DFT results

RPBE gives Zr at the coincidence-site-lattice interface Ru(0001)/β-Si₃N₄(0001) (one solute atom per 1.58 nm², matched at 25:3 surface cells, rotated by 30°, Si3N4 strained by 2.6% and 2.6%) (remark: not checked against measurements; an idealized interface, with no sites tried inside the Si3N4) an impurity segregation energy from substitutional solution in bulk ruthenium, energetically most favourable site (negative if bound) of -1.99 eV.
rev-vdW-DF2//r2SCAN+rVV10 gives the etch step HF(g) → F (on 1 Mg) + H (on 1 O) (HF splitting its H-F bond, starting over Mg and O) on clean MgO(100) (1.41 nm² cell) (remark: not checked against measurements) a reaction energy from separated reactants to product of -1.00 eV.
scalar-relativistic r2SCAN predicts that a free pair of neutral cobalt and molybdenum atoms (lowest electronic state found, head-on collision, by centre-of-mass energy) (remark: not checked against measurements) has a closest-approach distance at 300 eV of 0.798 Å, a closest-approach distance at 1000 eV of 0.599 Å and a closest-approach distance at 3000 eV of 0.420 Å.
r2SCAN gives an O atom (bonded to 4 In; 2.86 Å from the defect) at interstitial H (charge -1; as H on metal; nearest metals In at 1.8 Å, Zn at 2.3 Å, Zn at 2.7 Å, Zn at 2.9 Å and Zn at 3.0 Å) in a-In-Zn-O (cation ratio In:Zn = 1:1) (remark: not checked against measurements; a learned potential made the glass; usually not the lowest form at this charge; includes a lasting rearrangement of the glass; without the cell's charged background, about 0.2 eV higher per unit of positive charge; with the core hole its sign may differ) an O 1s binding energy shift in the initial-state approximation, relative to the O mean in the pristine film of -0.21 eV and an initial-state oxygen 1s core-electron binding energy minus that of the same atom without the defect of -0.10 eV.
ωB97M-V/SMD//B3LYP-D4 predicts that the third transition state in the aqueous cleavage of the Hf-O bond of Hf(OH)3-OTi(OH)3 (a cluster model of doped or mixed HfO2) by H2O2 (keeping its O-O bond) (3 further explicit waters, etchant at 1 mol/L, a path on which the metal first binds the new group; at this point: Hf-O breaks) has a WBI of the Hf–O bond to the leaving group of 0.07, an intrinsic atomic orbital (IAO) charge on the Hf center of 1.79 e and a partial charge on the leaving oxygen from intrinsic atomic orbital analysis of -0.82 e.
ωB97X-D3(BJ) gives gaseous [(GaF3)2]⁻ (doublet, rearranged, anion of: gallium trifluoride dimer) a lowest net atomic charge on Ga from Hirshfeld population analysis of 0.42 e, a most positive Ga net atomic charge by Hirshfeld partitioning of 0.64 e, a lowest net atomic charge on F from Hirshfeld population analysis of -0.38 e, a most positive F net atomic charge by Hirshfeld partitioning of -0.24 e, a minimum Hirshfeld atomic spin population ρ_s(Ga) of 0.03 and a maximum Hirshfeld spin population ρ_s(Ga) of 0.76.
PBE0-D3(BJ)//ωB97X-D3(BJ) gives the gas-phase dissociation BMe2F → BMeF + CH3 (remark: not checked against measurements) a bond dissociation energy (BDE) at 0 K of 4.40 eV.
PBE0-D3(BJ)//ωB97X-D3(BJ) gives dissociative electron attachment to gas-phase HfF₂(NH₃) yielding F⁻ and HfF(NH₃) (remark: not checked against measurements; the spin-orbit correction may lower a closed shell slightly too much) a thermochemical onset at 0 K of 3.35 eV.
r2SCAN+rVV10 on rescaled r2SCAN geometries gives interstitial H (Hᵢ) in AlIr (Pm3̄m) (under 1 bar of H2, if no compound forms) (remark: not checked against measurements; the real crystal is probably full of vacancies, unlike this ideal one) a log10 of the equilibrium concentration of dissolved H in atoms per host atom at 100 °C of -26.2, a log10 of the equilibrium concentration of dissolved H in atoms per host atom at 400 °C of -16.0 and a log10 of the equilibrium concentration of dissolved H in atoms per host atom at 800 °C of -11.2.
r2SCAN+rVV10 predicts that an isolated Mn adatom on Ag(111) has a minimum adatom–Ag distance at the TS of the lowest-barrier hop of 2.60 Å, a Δz from the clean surface's topmost atom, at the saddle point of the hop with the lowest activation energy of 2.02 Å, an atoms-in-molecules (AIM) charge at the saddle point of the minimum-barrier hop of 0.55 e and a magnitude of the adatom's Hirshfeld magnetic moment (spin only) at the easiest hop's transition state of 5.04 μ_B.
RPBE//rev-vdW-DF2 gives the reaction 13/6 [Al(N(CH3)2)3]2(g) + TiBr4(g) → Al3Ti(s) + 4/3 AlBr3(g) + 13 CH3NCH2(g) + 13/2 H2(g) (remark: this method missed its lab check, putting depositions too far uphill) a reaction energy from total electronic energies of 16.32 eV, a Gibbs free energy of reaction at 200 °C and 1 bar partial pressure of each gas of 0.68 eV, a Gibbs free energy of reaction at 300 °C and 1 bar partial pressure of each gas of -2.07 eV and a Gibbs free energy of reaction at 400 °C and 1 bar partial pressure of each gas of -4.82 eV.
transition-state theory on ωB97M-V//r2SCAN+rVV10 predicts that H2 adsorbed on a full inhibitor layer of bis(dimethylamino)dimethylsilane (bound by SiMe2(NMe2)2 + H* → SiC4H12N* + C2H7N; 2.3 per nm²) on hydroxylated monoclinic ZrO2(-111), with 4.5 bridging OH per nm² (1.33 nm² cell, gas at 10 Pa) (remark: r2SCAN+rVV10 missed its lab check on layers' densities and losses) has a lg θ_eq for molecular adsorption at 250 °C, with no reactions considered of -8.3.
r2SCAN + T-matrix and Boltzmann transport gives As on B's site in zinc-blende BP (F-43m) (charge +2, no free-carrier scattering) (remark: this method missed its lab check on dopants that give free carriers) a defect density required to reduce the lattice thermal conductivity by 10% at 300 K of 1.5e+18 per cm³ and a defect density required to reduce the lattice thermal conductivity by 50% at 300 K of 3.8e+19 per cm³.
LAK on r2SCAN geometries predicts that an O atom (bonded to 2 Ga and 1 Zn; 2.84 Å from the defect) at interstitial H (charge -1; as H on metal; nearest metals Ga at 1.6 Å, Ga at 3.3 Å, Zn at 3.5 Å, Zn at 3.5 Å and Ga at 3.6 Å) in low-density non-crystalline InGaZnO₄ (mass density 4.75 g/cm³) (remark: such values missed their lab check; a learned potential made the glass; usually not the lowest form at this charge; includes a lasting rearrangement of the glass) has a NQCC C_Q for ¹⁷O of 4.99 MHz.
PBE0-D3(BJ)//ωB97X-D3(BJ) predicts that gaseous TaH5 (name: tantalum pentahydride) (remark: not checked against measurements) has a vertical ionisation energy (VIE) of 10.85 eV, an adiabatic ionization potential with rearrangement of the cation of 8.46 eV, a VEA of 1.12 eV, an AEA of 1.34 eV and an anion vertical detachment energy of 1.62 eV.
one-shot HSE06 on r2SCAN+rVV10 orbitals and geometries gives a free-standing (101) slab of tetragonal (P42/nmc) Hf₀.₅Zr₀.₅O₂ with 6 cation layers (indexed on a 3.6 × 3.6 × 5.2 Å cell, Hf and Zr in alternate planes, bare, doped with 1 La for Hf and 1 interstitial H per 45 Å² cell, dopants in the second cation layer) (remark: not checked against measurements; the doped film is only metastable; the k-mesh can miss a band edge) an ionisation potential of the dopant-side surface of 7.85 eV, an ionization potential on the side away from the dopants of 7.84 eV, a χ (dopant-side surface) of 2.53 eV, a surface electron affinity on the side of the slab furthest from the dopant atoms of 2.53 eV and a calculated E_gap (counting any surface states) of 5.31 eV.